First-principles data

At the HISS level, an O vacancy near the interface of orthorhombic Hf0.5Zr0.5O2(100) on amorphous SiO2 (0.3 Å into the orthorhombic Hf0.5Zr0.5O2 from interface 1, at a site bonded to 1 Hf + 1 Si + 1 Zr) (remark: one site in one model; a metastable level in HSE06; the same calculation in HSE06 missed its lab check) shows a defect charge transition energy (+2/+1) above the valence band edge of orthorhombic Hf0.5Zr0.5O2 of 5.31 eV and a defect charge transition energy (+1/0) above the valence band edge of orthorhombic Hf0.5Zr0.5O2 of 3.77 eV.